Simulation summary

## polar orthorhombic (Pca21) Hf0.25Zr0.75O2 with Ce on 6.25% of the cation sites, stress-free, one quasi-random Zr23Hf7Ce2O64 cell
r2SCAN+rVV10 results
density: 7.060 g/cm³
effective polar phonon frequency: 299 cm-1

## polar orthorhombic (Pca21) HfO₂ with Lu on 6.25% of the cation sites and Nb on 6.25% of the cation sites, fully relaxed Hf₂₈Lu₂Nb₂O₆₄ supercell, one special quasi-random structure
r2SCAN+rVV10 results
density: 10.254 g/cm³
effective polar phonon frequency: 307 cm-1

## wurtzite GaN with 16.7% Sc on the cation sublattice, fully relaxed Ga₄₀Sc₈N₄₈ supercell, one special quasi-random structure
r2SCAN+rVV10 results
density: 5.614 g/cm³
effective polar phonon frequency (perpendicular to c): 548 cm-1
effective polar phonon frequency (along c): 503 cm-1

## NiSi₂ (nickel disilicide) [No. 225], randomly distributed Ni vacancies, concentration 36% on the nickel sublattice, 12.1 per 100 sites overall
DFT-PBEsol results
density: 4.22 g/cm³
volume change from the perfect crystal with as many sites (uncertain by 0.5 points or more): -6.0 %

## Er-doped monoclinic Hf₀.₅Zr₀.₅O₂ (P21/c) with Er on 6.25% of cation sites and charge-compensating vacancies on 1.56% of O sites, fully relaxed Hf₁₅Zr₁₅Er₂O₆₃ supercell, one special quasi-random structure
r2SCAN+rVV10 results
density: 7.969 g/cm³
effective polar phonon frequency: 345 cm-1

## amorphous Al60Ti40
DFT-r2SCAN results
remark: not checked against measurements; a learned potential made the glass
density: 3.57 g/cm³
rough bulk modulus: 110 GPa

## Al₃Ni [No. 62], Al randomly substituted for Ni, concentration 25% on the nickel sublattice, 6.2 per 100 sites overall
DFT-PBEsol results
remark: many defects may have changed form on relaxing; a cell changed shape, which a film might not allow
density: 3.60 g/cm³
volume change from the perfect crystal with as many sites (uncertain by 0.5 points or more): 5.6 %

## wurtzite GaN co-doped with Mg (25% of cation sites) and Hf (25% of cation sites), fully relaxed Ga₂₄Mg₁₂Hf₁₂N₄₈ supercell, one special quasi-random structure
r2SCAN+rVV10 results
density: 6.609 g/cm³
effective polar phonon frequency (perpendicular to c): 528 cm-1
effective polar phonon frequency (along c): 431 cm-1

## solid Ti(C10H18P3)2 (C10H18P3 has SMILES CC(C)(C)c1p[p-]c(C(C)(C)C)p1), molecular crystal, space group C2221, 2 formula units per primitive cell, an ordered model of a disordered crystal
rev-vdW-DF2 results
density: 1.349 g/cm³
shortest lattice constant: 11.392 Å
middle lattice constant: 13.768 Å
longest lattice constant: 16.019 Å

## t-HfO₂ (space group P42/nmc) co-doped with 12.5% Y and 6.25% Si on cation sites plus 3.12% compensating V_O per O site, fully relaxed Hf₂₆Y₄Si₂O₆₂ supercell, one special quasi-random structure
r2SCAN+rVV10 results
remark: the tetragonal cell is distorted, and is tetragonal only on average
density: 9.420 g/cm³

## solid Zn(phen)(acac)2, molecular crystal, space group Pbcn, 4 formula units per primitive cell
rev-vdW-DF2 results
density: 1.498 g/cm³
shortest lattice constant: 10.118 Å
middle lattice constant: 12.412 Å
longest lattice constant: 15.669 Å

## wurtzite GaN with 50% Y on the cation sublattice, fully relaxed Ga₂₄Y₂₄N₄₈ supercell, one special quasi-random structure
r2SCAN+rVV10 results
density: 5.407 g/cm³
effective polar phonon frequency (perpendicular to c): 423 cm-1
effective polar phonon frequency (along c): 350 cm-1